## surface reaction AlBr(ads) + H(ads) → Al(ads) + HBr(ads) on Mo(111)
r2SCAN+rVV10//rev-vdW-DF2 results
remark: this method puts whole depositions too far uphill
reaction energy (each species adsorbed separately): 2.17 eV

## 180° DW on (31-40) in wurtzite-type CuBr, IDB* model, kink interval 3½ cells, step mechanism: kink motion, biaxial strain (in the plane perpendicular to the polarization axis): +3%
PBEsol results
remark: not checked against measurements
wall energy: 16.3 mJ/m²
barrier for the whole wall to move one step: 23.1 mJ/m²
change in polarization across the wall: 54.2 μC/cm²

## amorphous Al2O3 with 7.2 OH per nm², Mo(CO)6 adsorbed on a full inhibitor layer of isopropanol (bound by iPrOH + OH* → C3H7O* + H2O; 3.6 per nm²), 1.11 nm² cell, gas at 10 Pa
transition-state theory on optB88-vdW//r2SCAN+rVV10 results
remark: not checked against measurements; one patch of a glass that a learned potential made; the slab has a lower form; with estimated vibrations
log10 of the equilibrium fractional coverage by the intact molecule, ignoring reactions (250 °C): -7.5

## amorphous In2O3, In atom (bonded to 4 O; to 5 O without the defect; 3.70 Å from the defect) at an O vacancy (charge 0; the missing O was bonded to 4 In; nearest metals In at 1.8 Å, In at 2.0 Å, In at 2.6 Å, In at 3.0 Å and In at 3.7 Å)
HSE06 on r2SCAN geometries results
remark: such values missed their lab check, which had only other elements; a learned potential made the glass; it may ionize in a larger cell
quadrupole coupling C_Q of ¹¹⁵In: 218 MHz

## La-doped rutile TiO2 with 2 La replacing Ti and 1 O vacancy per 8 formula units, (101) film strained to lattice-match SnO2, minimum-energy configuration among those sampled, P1 space group, ideal rutile coordinate system
PBEsol results
remark: not checked against measurements; the rutile cell is probably only metastable; the rutile cell is partly reconstructed; for one orientation of the dopants; undoped rutile TiO2 comes out much too soft; includes local shifts around the defects
mean polar displacement of Ti along a: 0.016 Å
mean polar displacement of Ti along b: 0.005 Å
mean polar displacement of Ti along c: 0.058 Å
ionic polarization from formal charges: 10.6 μC/cm²

## H-terminated Si(111) (one H per surface Si atom), ordered monolayer of the alkyne C14H26 (Si-H* + R-C≡CH → Si-CH=CHR*, R = dodecyl), 3.91 × 10¹⁴ molecules/cm², 2 per cell
rev-vdW-DF2 results
remark: not checked against measurements
reaction energy per molecule (from the uncoated surface and the gas, negative if favourable): -2.99 eV
reaction energy per area (from the uncoated surface and the gas, negative if favourable): -11.7 eV/nm²

## amorphous Si3N4 with 4.3 NH2 and 4.3 NH per nm², Zr atom (bonded to 4 N, and to N of the surface) of intact adsorbed Zr(NMe2)4, coverage 0.86 per nm²
PBEsol ΔSCF on r2SCAN+rVV10 geometries results
remark: not checked against measurements; one small patch, and a learned potential made the glass; the surface is metastable, as it has a lower form; partly dissociated, with a bond stretched by over 18%; a bond of the surface opens; less sure for a transition metal in a compound
core-level Zr 3d5/2 binding-energy shift (relative to Zr bonded to 4 N in gaseous Zr(NMe2)4): -0.31 eV

## FCC Al (111)/BCC Ta (110) (4 atomic layers)/FCC Al (111) stack, films in order from the bottom, supercell of 6/5/6 surface cells, strained ≤ 3.1% to match, close-packed rows of each film at 19° then 19° to those of the film below, lower and upper leads as twin variants
RPBE results
remark: the same calculation in r2SCAN missed its lab check; an idealized interface
work of adhesion (between the Ta and the upper Al): 2.96 J/m²